Calculated properties

Compound & Symmetry & System & Method & Remark & Result \\
\hline
monoclinic hafnium oxide & - & C$_{\mathrm{i}}$, charge +1, C1 symmetry, local vibrational mode: the highest of 2 & HSE06 at r2SCAN's lattice & its lab check passed, but had no case like this & harmonic wavenumber 1059 cm-1 \\
amorphous InGaZnO_x (In/Ga/Zn molar ratio 3/1/1) & - & Ga atom (neighbours O at 1.87, 1.90, 1.92 and 2.02 Å; H at 1.67 Å; nearest metal Zn at 2.92 Å; 1.68 Å from the defect) at an O vacancy holding one H (charge +1; as H on metal; the missing O was bonded to 3 In and 1 Ga; nearest metals Ga at 1.7 Å, In at 2.3 Å, In at 2.6 Å, In at 2.7 Å and In at 3.3 Å) & r2SCAN & such values missed their lab check; a learned potential made the glass & quadrupole coupling C_Q of ⁷¹Ga 6.7 MHz; field-gradient asymmetry η 0.51 \\
hexagonal ruthenium & P6$_{3}$/mmc, hexagonal & - & r2SCAN & not checked against measurements & bulk ballistic conductance per area at 300 K (along [0001]) 1.68 ×10¹⁵ S/m² \\
low-density non-crystalline InGaZnO$_{4}$ (mass density 5.53 g/cm³) & - & O atom (bonded to 1 In, 1 Ga and 1 Zn; 3.84 Å from the defect) at an O vacancy holding two H (charge +2; as one H on metal and a hydroxyl; the missing O was bonded to 1 In, 1 Ga and 1 Zn; nearest metals Zn at 1.9 Å, In at 2.1 Å, Ga at 2.7 Å, Zn at 3.4 Å and Zn at 3.4 Å) & r2SCAN & not checked against measurements; a learned potential made the glass; without the cell's charged background, about 0.2 eV higher per unit of positive charge; with the core hole its sign may differ & initial-state O 1s binding-energy shift (relative to its element's mean in the defect-free film) 0.02 eV; initial-state O 1s binding-energy shift (relative to the same atom without the defect) 0.03 eV \\